{"formula": "MoCrC₂", "sg": "P-3m1, No. 164", "xc": "rev-vdW-DF2", "density of states N(E) averaged over approximately EF ± 0.2 eV [states/eV per atom]": 0.448, "mean carrier speed at the Fermi energy [10⁵ m/s]": 3.019}
{"formula": "Ta₃Ge₂Si₄", "sg": "C2, No. 5", "xc": "PW91", "density of states N(E) averaged over approximately EF ± 0.2 eV [states/eV per atom]": 0.379}